First-principles data

Calculations on a Si monovacancy near the interface between SiO2 and Si(111) (0.9 Å into the Si from interface 1, at a site bonded to 1 O + 3 Si) with TASK (remark: one site in one model; shallow levels aren't counted; includes a wider rearrangement of the stack; the carrier is trapped on other atoms nearby; its rebonding leaves an atom further out short of a bond; a broken-symmetry spin state) yield a stable charge with the Fermi level at the VBM of Si of 0.00 e. With TASK, we obtain for the P_Si–H complex near the Si(001)/Si4O5N2 interface (3.5 Å into the Si from interface 1) (remark: one site in one model; shallow levels aren't counted; its depth differs with its charge) a stable charge with the Fermi level at the VBM of Si of 2 e and a stable charge with the Fermi level at the CBM of Si of 0.00 e. Calculations on an O vacancy with added H near the HfO2/Si(001) interface (6.5 Å into the amorphous HfO2 from interface 1, the upper (001) face of Si against HfO2) with HISS (remark: one site in one model; shallow levels aren't counted; the passivant doesn't stay bonded at the defect; its depth differs with its charge) yield a stable charge with the Fermi level at the VBM of Si of 3 e and a stable charge with the Fermi level at the CBM of Si of 1 e. Calculations on the H interstitial near the interfaces of a Hf0.5Zr0.5O2/SiO2/Si(001) gate stack (0.7 Å into the amorphous SiO2 from interface 2, the first interface of SiO2 with Hf0.5Zr0.5O2, bonded to 1 O at charge +1, bonded to 1 Si at charge -1) with HSE06 (remark: one site in one model; shallow levels aren't counted; includes a wider rearrangement of the stack; its depth differs with its charge) yield a stable charge with the Fermi level at the VBM of Si of 1 e and a stable charge with the Fermi level at the CBM of Si of -1 e. With HSE06, we obtain for interstitial H near the Si(001)/HfSiO4 interface (0.1 Å into the Si from interface 2, the lower (001) face of Si against HfSiO4, bonded to 1 O at charge +1, bonded to 1 Si at charge -1) (remark: one site in one model; shallow levels aren't counted; its rebonding leaves an atom further out short of a bond) a stable charge with the Fermi level at the VBM of Si of 1 e and a stable charge with the Fermi level at the CBM of Si of -1 e. Calculations on a Si vacancy near the interface of Si3N4 on Si(111) (3.7 Å into the Si from interface 1, at a site bonded to 4 Si) with HSE06 (remark: one site in one model; shallow levels aren't counted; the defect moves or rebonds away from this site) yield a stable charge with the Fermi level at the VBM of Si of 0.00 e and a stable charge with the Fermi level at the CBM of Si of -1 e. With TASK, we obtain for vacant N site near the junction of Si2N2O with the (001) surface of Si (2.4 Å into the amorphous Si2N2O from interface 1, at a site bonded to 3 Si) (remark: one site in one model; shallow levels aren't counted; the defect moves or rebonds away from this site) a stable charge with the Fermi level at the VBM of Si of 1 e and a stable charge with the Fermi level at the CBM of Si of -1 e.